Crystal	System	Functional	Remark	Result
interstitial O near the interface of amorphous SiO2 on amorphous InGaZnO4	4.7 Å into the amorphous InGaZnO4 from interface 1, bonded to 1 Ga + 1 In + 1 O at charge +2, bonded to 2 Ga + 2 In at charge -2	HSE06	one site in one model; a metastable level; the glass itself may hold the carrier; the defect moves or rebonds away from this site; its depth differs with its charge; this method missed its lab check; includes rebonding	vertical transition level relative to the a-InGaZnO4 valence band maximum, q = +1 → 0 2.97 eV; ionic relaxation energy in charge state 0 after a vertical transition from charge state +1 2.11 eV; 1D configuration coordinate offset ΔQ, charge states +1/0 18.4 amu^½ Å
interstitial-type Cu defect near the boundary of non-crystalline Al2O3 on non-crystalline InGaZnO4	distance to interface 1 = 1.2 Å, in a-InGaZnO4, CN(O) = 4 at q = +3, CN(O) = 3 at q = +1	HSE06	one site in one model; one charge is only metastable; the glass itself may hold the carrier; not converged with the cell's size	vertical transition level relative to the a-InGaZnO4 valence band maximum, q = +3 → +2 1.17 eV; ionic relaxation energy in charge state +2 after a vertical transition from charge state +3 1.24 eV; 1D configuration coordinate offset ΔQ, charge states +3/+2 4.3 amu^½ Å